DFT results

formula  space group  case  theory  result  measured
weissbergite (thallium antimony disulfide)  -  -  DFT-r2SCAN  optical dielectric constant calculated with r2SCAN 8.39  electronic permittivity 10.732 (300 K, refractive index dispersion)
Zn2Si2SbAs3  C2  -  perturbation theory (r2SCAN)  clamped-ion permittivity ε∞ used for AMSET transport calculations 12.1  -
GaAlSb2  P-4m2  -  DD-RSH-CAM with spin-orbit coupling  calculated E_gap 0.9 eV  -
Mg2Cr3VO8  R-3m  -  r2SCAN+U  shear modulus G 73 GPa; elastic modulus 194 GPa  -
Li2BaBiF6  Fm-3m, cubic  -  DFT-r2SCAN  maximum local magnetic moment 0.40 Bohr magnetons; saturation magnetisation μ_0M_s 0.09 T; absolute value of the spin polarization at EF 81 %; FM stabilisation energy against the most favourable competing order 41 meV per magnetic atom  -
TiMnFeAl  F-43m  -  DFT-r2SCAN  formation energy -0.3 eV/atom  -
Na5(CN2)2(N3)  I4/mmm, tetragonal  -  DFT-HSE06  calculated E_gap 4.0 eV  -
IrSiS  P21/c  -  DFT-HSE06  average volume per atom 16 Å3/atom  -
BaNiO3  P63cm  -  DFT-r2SCAN  formation energy -2.0 eV/atom  -
WTe2I  Pmmn, orthorhombic  -  r2SCAN+rVV10  magnetization M 0.0 μ_B/atom  -
half-Heusler ZrCoBi  -  temperature: 900, bands: hse06, carriers: holes, doping: 19  perturbation theory (r2SCAN)  clamped-ion permittivity ε∞ used for AMSET transport calculations 18.6  -
CsSrAsO3  P213  -  DFT-r2SCAN  average volume per atom 23 Å3/atom  -
ordered Sr0.5Ca0.5NiH3  P4/nmm, tetragonal  -  DFT-r2SCAN  formation energy -0.5 eV/atom  -
LiCuBe6Al  I41md, tetragonal  spin-orbit: if heavy  phonons alone in r2SCAN, at 300 K  phonon-limited electrical resistivity at 300 K 13.32 micro-ohm cm; conduction-electron mean free path at 300 K calculated with r2SCAN plus any correction for spin-orbit interaction 13.5 nm  -
Ta3V3C  Fd-3m, cubic  -  DFT-PBEsol  magnetization M 0.0 μ_B/atom  -
CuPtO2  Pmna, orthorhombic  temperature: 300  Boltzmann equation in r2SCAN+rVV10  ⟨Γ/ω⟩ (phonon BTE, r2SCAN, 300 K) 0.58 %; ratio of coherence conductivity κc to total lattice thermal conductivity κL at 300 K (BTE with the r2SCAN functional) 0.25 %  -